HSE06 run on missing O atom with H added, near the boundary of amorphous HfO₂ on amorphous InGa₃Zn₂O₈, 5.8 Å into the a-HfO₂ from interface 1 (remark: one site in one model; shallow levels aren't counted; the passivant doesn't stay bonded at the defect) finished: stable charge across the gap of amorphous InGa3Zn2O8 = 3 e